Q: What does r2SCAN with spin–orbit coupling give for valence-band holes in Mg1 O10 P2 Ti2 [#14]?
A: The Seebeck coefficient α for a doping density of 1e+18/cm³ at 300 K is 731 μV/K, the Seebeck coefficient α for a doping density of 1e+19/cm³ at 300 K is 533 μV/K, the Seebeck coefficient α for a doping density of 1e+20/cm³ at 300 K is 337 μV/K and the Seebeck coefficient α for a doping density of 1e+21/cm³ at 300 K is 156 μV/K.

Task: estimate the r²SCAN result for Ba4 Hf3 O10 [#139].
Answer: vib. free energy (50 K) 50 meV per atom, vib. free energy (100 K) 47 meV per atom, vib. free energy (200 K) 33 meV per atom, vib. free energy (298 K) 9 meV per atom, vib. free energy (600 K) -101 meV per atom and vib. free energy (1000 K) -305 meV per atom

Task: estimate the r²SCAN result for Ag2 S4 Sr1 Ti1 [#23].
Answer: highest polar longitudinal optical phonon frequency 440 cm^-1

Q: What does HSE06 with spin–orbit coupling give for free carriers (electrons) in O4 Pb1 Zr1 [#88]?
A: The maximum S²σ/τ at 300 K is 2.7 ×10¹⁰ W/(m K² s), the maximum S²σ/τ at 600 K is 7.3 ×10¹⁰ W/(m K² s) and the maximum S²σ/τ at 900 K is 16 ×10¹⁰ W/(m K² s).

Q: What does r²SCAN give for Cu1 S7 Si1 Y3 [#173]?
A: The pressure coefficient of the highest-frequency mode is 6.6 cm-1/GPa, the mode gamma of the highest-energy phonon is 0.85, the lowest Grüneisen parameter among modes from 50 cm-1 upward is 0.48 and the bulk modulus (K) is 73 GPa.

Task: estimate the r2SCAN+U result for Mn3O4 [I41/amd] (at 300 K).
Answer: median mean free path (MFP) of heat-conducting phonons 59 nm, median group speed of heat-conducting phonon modes 3.3 km s⁻¹ and κ-weighted median phonon relaxation time 14 ps

Q: What does r²SCAN give for Cl1 O3 Sr1 V1 [#62]?
A: The O rms displacement from equilibrium along a, ⟨u_a²⟩^(1/2), at 298 K is 0.109 angstrom, the square root of the b-axis mean-square displacement of O at 298 K is 0.101 angstrom, the u_rms of O along c at 298 K is 0.105 angstrom, the Cl rms displacement from equilibrium along a, ⟨u_a²⟩^(1/2), at 298 K is 0.106 angstrom, the square root of the b-axis mean-square displacement of Cl at 298 K is 0.100 angstrom and the u_rms of Cl along c at 298 K is 0.131 angstrom.

Q: What does r2SCAN with spin–orbit coupling give for free carriers (electrons) in Ag1 Cu1 S1 [#62] (remark: The undoped crystal's own electrons and holes change the coefficient by 10 μV/K or more up to 10¹⁸ per cm³ at 600 K and up to 10¹⁹ at 900 K, and the second set's often at heavier doping and lower temperature too. Those values hang on the gap, and on giving electrons and holes the same relaxation time. r2SCAN usually makes a gap too narrow. HSE06 gives these bands a gap of 1.23 eV)?
A: The peak relaxation-time-normalized power factor at 300 K with S at least 100 μV K⁻¹ in absolute value is 25 ×10¹⁰ W/(m K² s).

Q: What does r²SCAN give for SrLaAg2Ge2 [P-3m1]?
A: The ħω_ph at 50% of cumulative ρ(77 K) is 10 meV.

Q: What does r²SCAN give for Ir1 Zr1 [#63]?
A: The phonon cut-off frequency ν_max is 270 cm^-1, the average phonon frequency ⟨ω⟩ is 140 cm^-1, the equivalent Debye temperature for the first phonon frequency moment is 268 K, the largest gap in the phonon spectrum is 0 cm^-1, the phonon zero-point energy EZP is 26.0 meV per atom and the specific heat at constant volume at 298 K is 0.169 J/g·K.

Q: What does r2SCAN with spin–orbit coupling give for valence-band holes in Ba1 O6 Sn1 Te1 [#163] (remark: The holes are so heavy that they may hop rather than move in bands, which the calculation assumes)?
A: The Seebeck coefficient α for a doping density of 1e+18/cm³ at 300 K is 779 μV/K, the Seebeck coefficient α for a doping density of 1e+19/cm³ at 300 K is 580 μV/K, the Seebeck coefficient α for a doping density of 1e+20/cm³ at 300 K is 382 μV/K and the Seebeck coefficient α for a doping density of 1e+21/cm³ at 300 K is 185 μV/K.

Task: estimate the r²SCAN result for Na1 O4 P1 Zn1 [#14].
Answer: highest polar longitudinal optical phonon frequency 1161 cm^-1

Task: estimate the r²SCAN result for Ca1 Ge1 Ni1 [#129].
Answer: 1D u_rms(Ca) at 298 K 0.093 angstrom, 1D u_rms(Ni) at 298 K 0.110 angstrom and 1D u_rms(Ge) at 298 K 0.095 angstrom

Q: What does r²SCAN give for CaRuO4 [Pbcn] (at 300 K)?
A: The cubic anharmonic force as a percentage of the harmonic force at classical thermal displacements is 16, the percentage contribution of four-phonon processes to the scattering of heat-carrying phonons is 15 and the percent of lattice heat conduction due to interband phonon tunneling is 19.

Q: What does r2SCAN+U give for La7 Mo7 O30 [#148]?
A: The mass-specific heat capacity at 300 K is 0.402 J/g·K.

Task: estimate the r²SCAN result for lithium niobite (LiNbO₂).
Answer: axial thermal expansivity (1/a)(da/dT) at 300 K 8.1 10⁻⁶/K, thermal expansion coefficient along the b axis at 300 K 8.1 10⁻⁶/K and linear thermal expansion coefficient along the c axis at 300 K 18.4 10⁻⁶/K